formula, symmetry, system, functional, result
KCo2Sb2, I4/mmm, -, r²SCAN, shear modulus of elasticity 17 GPa; Young modulus 43 GPa
In2S3, R-3c, -, Boltzmann equation in r²SCAN, "off-diagonal share of the lattice thermal conductivity at 300 K from r2SCAN Boltzmann transport 6.08 %; κL,max/κL,min at 300 K (r2SCAN, BTE) 1.27; lowest principal lattice thermal conductivity at 300 K from the phonon Boltzmann equation with r2SCAN force constants 3.50 W m-1 K-1; mean relative phonon linewidth at 300 K (BTE, r2SCAN) 2.98 %; directionally averaged lattice thermal conductivity κL at 300 K from the r2SCAN phonon BTE 3.82 W m-1 K-1"
In6S7, P21/m, "temperature: 900, bands: hse06, carriers: holes, doping: 19", phonons at Γ and the response to a field (r²SCAN), ε_static as supplied to AMSET 38.7; effective energy of the polar optical phonons 21 meV
AlNi₂Si, "Fm3̄m, no. 225", -, r²SCAN, formation enthalpy -0.54 eV atom⁻¹
NiLi₂Si, "F4̄3m, no. 216", compare: mixture, LDA against the same mixture relaxed again, LDA energy relative to the mixture of competing phases 29 meV per atom
Lu₃GeS₂, "C2/c, no. 15", -, r²SCAN, "principal plasma energy ratio ħω_p,mid/ħω_p,max 0.99; flat-surface absorptance averaged over the solar spectrum 58 %; visible light transmittance of a film 10 nm thick 50 %; plasmonic quality factor −ε1/ε2 at 633 nm 0.00; reflectivity at 633 nm 30 %; absolute reflectance anisotropy between polarizations at 633 nm 1 points"
Li2MgAl, F-43m, -, r²SCAN, crystallographic density Dx 1.49 g cm⁻³; energy above the lowest-energy combination of other phases 25 meV per atom; cohesive energy Ec 2.23 eV atom⁻¹; DOS at the Fermi level 0.29 per eV per atom
LiCu2PSe4, I-4, -, r²SCAN, mean atomic volume 21.0 Å³ per atom